am-InGaZnO4, Zn atom (bonded to 5 O at 1.94 to 2.40 Å), defect-free quenched configuration #1 by LAK on r2SCAN geometries (remark: such values missed their lab check; a learned potential made the glass) -> quadrupole coupling C_Q of ⁶⁷Zn -17.4 MHz